PET-MAD-S 1.6 (machine-learned potential) predicts that SnGeSiN$_{4}$ (space group P2$_{1}$/m, no. 11) has a bulk modulus of 182 GPa. PBEsol+D3 predicts that a 2D form of In$_{2}$TeSe (space group Cm, no. 8) (thickness of 2 layers) (remark: doubtful) has an ionization potential of 5.18 eV. PET-OMAD-S+D3(BJ) (machine-learned potential) predicts that a sheet of InGaSSe (space group Cm) (2 layers) has a cleavage energy of 0.47 J/m2. PBEsol+D3(BJ) predicts that a Mg substitutional on Zn in copper zinc tin sulfide (space group I$\bar{4}$, no. 82) (1 out of 4) (remark: doubtful: it includes the strain energy of another functional's geometry) has a substitution energy of -1.32 eV. PBE predicts that an As substitutional on S in Cd$_{2}$SSe (space group P3m1, no. 156) (1 out of 9) (remark: doubtful) has a net spin moment of the cell of 0.240 μB and a largest spin moment on one atom of 0.045 μB. PBE predicts that the wurtzite cadmium telluride (10$\bar{1}$0) surface (space group P6$_{3}$mc, no. 186) (16.2 Å thick) has an ionization potential of 5.30 eV. Measurements on CdTe (phase not stated) find an ionisation energy of 5.78 eV (p-type, quoted as hole affinity). PBE predicts that the TiW$_{2}$ (100) surface (space group C2/m, no. 12) (15.7 Å thick) has a surface energy of 2.92 J/m2. PBEsol predicts that a neutral Ge vacancy (site 1 of 2) in Ge2SiN4 (space group Cc) (28-atom cell, from the pure elements) has a formation energy of 8.52 eV. PBE predicts that a neutral W vacancy defect (next to 10 Si) in W$_{2}$GeSi$_{3}$ (space group Cmmm, no. 65) (24-site supercell) has a density of states within about 0.4 eV of the Fermi level of 0.232 states/eV per atom. rev-vdW-DF2 predicts that WMoSe$_{4}$ (space group P$\bar{3}$m1, no. 164) has a lattice constant a of 3.303 Å and a lattice constant c of 26.11 Å. PBEsol predicts that an I substitutional on Se in PdTeSe (space group P3m1, no. 156) (1 out of 9) has a substitution energy of 0.39 eV. GLLB-SC gives HfZr$_{2}$TiO$_{8}$ (space group I$\bar{4}$, no. 82) an electron effective mass of 3.36 m_e.